DFT results

r2SCAN ΔSCF on HSE06 geometries gives an O atom (bonded to 1 Si at 1.64 Å and 2 Hf at 2.12 to 2.31 Å; 2.6 Å from the defect's centre; 0.2 Å into the amorphous SiO2 from the interface) at interstitial H (charge -1; 0.5 Å into the amorphous SiO2 from the interface) in a stack of a-HfO2/a-SiO2 stack (remark: atoms' shifts narrowly missed their lab check; one small model of the interface; includes a wider rearrangement of the stack; includes this model's interface dipole) an O 1s core-electron binding energy shift (ΔCEBE), zeroed at the interior average of the amorphous HfO2 film without the defect of 0.73 eV.

ωB97M-V/SMD//B3LYP-D4 with no outer waters gives aqueous [Ni(C2H4N4)(H2O)5]²⁺ (octahedral, triplet, ligand bound by 1 ring N, protonated at ring N; ligand, in any protonation state: 3-amino-1,2,4-triazole) a WBI(Ni–N_ring) of 0.24, a lowest Ni–O(H2O) WBI of 0.15 and a max Wiberg BO for Ni–aqua bonds of 0.16.

HSE06 (partly with r2SCAN force constants) + T-matrix and Boltzmann transport gives chlorine on the arsenic site in cubic boron monoarsenide [F-43m] (neutral defect with 2 unpaired electrons, concentration 1 × 10²⁰ cm⁻³, T = 300 K, RTA) (remark: the same calculation in r2SCAN missed its lab check; leaves out scattering by the defect's spin or reorientation; from a small supercell, whose images affect the defect strongly) a frequency below which phonons carry 50% of the heat of 2.6 THz and a phonon MFP at 50% thermal conductivity accumulation of 340 nm.

HSE06 predicts that magnesium on the zinc site complexed with interstitial oxygen in indium gallium zinc oxide [P2/m] (cation-ordered cell, minimum-energy defect configuration for every charge state) (remark: not checked against measurements) has a hydrostatic strain-induced shift in formation energy for charge state q = -2 at ΔV/V = -1.5%, with EF at the valence band maximum of 79 meV, a hydrostatic strain-induced shift in formation energy for charge state q = -2 at ΔV/V = +1.5%, with EF at the valence band maximum of -91 meV, a ΔE_form (-2% biaxial strain, (001) plane, q = -2, EF at VBM) of 513 meV, a ΔE_form (+2% biaxial strain, (001) plane, q = -2, EF at VBM) of -592 meV, a change in defect formation energy at -1% strain under uniaxial stress along [100], charge state -2, Fermi level at the VBM of 61 meV and a change in defect formation energy at +1% strain under uniaxial stress along [100], charge state -2, Fermi level at the VBM of -64 meV.